formula & case & method & remark & result \\
\hline
H_O (one H on an O site) in amorphous In-Ga-Sn oxide with In:Ga:Sn = 1:1:1 & - & HISS & a learned potential made the glass; not checked against measurements; leaves out levels buried in the valence band; some of its traps are shallow in r2SCAN, and may ionise in a larger cell & standard deviation over sites of the occupied Kohn-Sham defect level, charge -1 0.80 eV \\
reaction Ru(C6H6)(chd)* → Ru(cyclo[CCHCHCHCHCH])(chd)* + H* on Al-terminated RuAl(100) precovered with 14.9 Al per nm² & 1.61 nm² cell, chd: 1,3-cyclohexadiene & RPBE//rev-vdW-DF2 & the layer is metastable; it binds differently on the clean surface & change in transition-state energy from the clean surface, with both energies relative to the gas 0.17 eV \\
polar o-phase (Pca21) HfO2 (101) film with 8 layers of metal ions and vacuum on both sides & polar axis along c, 4 H2O adsorbed on each surface per 36 Å² cell & r2SCAN+rVV10 & not checked against measurements; it may have no barrier to the lower form; some molecules are loosely bound and turn easily; sensitive to the arrangement of H; only metastable; the k-mesh can miss a band edge & bulk-referenced electron affinity (negative polarization face) 1.93 eV \\
the aqueous equilibrium [Hf(C2H3O2)(OH)(H2O)4]²⁺ + H2O ⇌ [Hf(C2H3O2)(OH)2(H2O)4]⁺ + H⁺ & ligand, in any protonation state: acetate & ωB97M-V/SMD//B3LYP-D4 with 12 explicit outer waters & this method missed its lab check; the method's mean absolute error on like measurements is 1.6 log units & acid ionization constant (pK_a) at 25 °C 3.7; ΔG°_rxn(25 °C) 21.3 kJ mol⁻¹ \\
bare Mo(110) & band of the symmetric Mo-C stretch of C bonded to three Mo and O (one mode per cell) at the reacting site after the step Ru(dmbd)(CO)3 → Ru(dmbd)(CO)2* + CO* (dmbd = 2,3-dimethylbutadiene), 1.1 nm² cell & rev-vdW-DF2 & not checked against measurements; the product may have lower forms & surface-normal component of the infrared intensity per cell 0.0 km/mol \\
zinc-blende gallium phosphide & platinum atom occupying a gallium lattice site, spin magnetic moments of 1 and 0 μB in charge states 0 and -1, respectively & HSE06 hybrid DFT & the spin is unsure; a lower electronic state was found; such barriers missed their lab check, and real ones can be far lower & ΔE_b for e⁻ capture (Marcus), initial charge state 0 1.62 eV; Marcus barrier height for hole trapping at the defect with charge -1 0.59 eV \\
reaction RhCp(CO)2* + H* → Rh(CO)2* + CpH* on Rh(211) precovered with 11.2 H per nm² & surface cell area 1.78 nm² & rev-vdW-DF2 & this method missed its lab check on clean surfaces' barriers; an adsorbate's ring lies on the surface, and has nearly left its metal; the barrier may be too low, as DFT didn't follow the whole path; DFT didn't follow the whole path & E_act vs. separately adsorbed reactants 0.79 eV \\
cleavage of the Al–Sb bond by HBr in water for the AlCl2(H2O)-SbH2 cluster model of AlSb & with 3 extra waters treated explicitly, 1 mol L⁻¹ preassembled etchant, direct pathway involving no adduct & ωB97M-V/SMD//B3LYP-D4 & this method missed its lab check; the metal has fewer neighbors than in many solids, so may react far more easily than its film; the metal may hold too few waters; ωB97M-V's barriers on metals are below measured ones & gas-phase electronic contribution to the activation free energy at 25 °C 27.5 kJ mol⁻¹; implicit-solvent correction to the activation free energy at 25 °C 23.7 kJ mol⁻¹; ΔZPE term of the free-energy barrier ΔG‡ at 25 °C -0.1 kJ mol⁻¹; thermal enthalpy component of the free energy barrier at 25 °C -3.5 kJ mol⁻¹; entropic barrier −TΔS‡ at 25 °C 9.0 kJ mol⁻¹ \\
ZrCp(NMe2)3 adsorbed on a free monolayer of WS2 & non-dissociative adsorption, θ = 0.72 nm⁻² & r2SCAN+rVV10 & not checked against measurements & energy of adsorption, negative when adsorption is favorable -0.75 eV \\
oxygen vacancy in amorphous In–Ga–Zn–O (In:Ga:Zn = 3:1:1) & site-averaged & DD-PBE0 + transition-state theory with r2SCAN prefactors & a learned potential made the glass; not checked against measurements; only 14 of 32 sites gave a value; in r2SCAN it would probably ionise first at most sites; a larger cell would probably lower r2SCAN's barrier at most sites & order of magnitude (log10) of the per-second rate of the vacancy's lowest-barrier move at 100 °C, charge state 0 -9.3; order of magnitude (log10) of the per-second rate of the vacancy's lowest-barrier move at 250 °C, charge state 0 -2.7; order of magnitude (log10) of the per-second rate of the vacancy's lowest-barrier move at 400 °C, charge state 0 0.9 \\
Pt(111) (clean surface) & ordered monolayer of the phosphonic acid C11H25O3P (R-PO(OH)2 → RPO3H* + ½ H2, R = undecyl), grafting density 5 molecules/nm², 1 per simulation cell & rev-vdW-DF2 & this kind of calculation missed its lab check; such tilts were far too large; includes a rearrangement of the surface & inclination of the molecular tails to the surface normal 33 deg \\
H/4H-SiC(0001) at a coverage of one H on every surface Si site & etch step (*C)SiF3 + HF(g) → *CH + SiF4(g) (HF breaking the last Si-C back bond; once the site has reacted with 2 HF), 0.98 nm² surface cell & r2SCAN+rVV10 & not checked against measurements; on the hexagonally stacked one of this polytype's two terraces & adsorption energy E_ads before reaction (negative = exothermic) -0.23 eV \\